Calculated properties

Cu2PtSc3O6 (#164) by r²SCAN => width of the energy window where the principal components of Re ε differ in sign 0.45 eV, C* value in CIELAB colour space 6, CIELAB lightness 50, color coordinate a* -2, b* -5, minimum plasma frequency over polarization directions 0.00 eV
Cu3RuO6 (#148) by r²SCAN => width of the energy window where the principal components of Re ε differ in sign 0.00 eV, C* value in CIELAB colour space 8, CIELAB lightness 73, color coordinate a* -4, b* 7, flat-surface solar absorptance 56 %
TaVTc2 (Fm-3m) by r²SCAN => width of the energy window where the principal components of Re ε differ in sign 0.00 eV, C* value in CIELAB colour space 3, CIELAB lightness 80, color coordinate a* 2, b* -2, minimum plasma frequency over polarization directions 4.28 eV
MgGaAl4 (#63) by r²SCAN => width of the energy window where the principal components of Re ε differ in sign 0.00 eV, C* value in CIELAB colour space 0.0, CIELAB lightness 97, color coordinate a* 0.00, b* 0.0, minimum plasma frequency over polarization directions 7.49 eV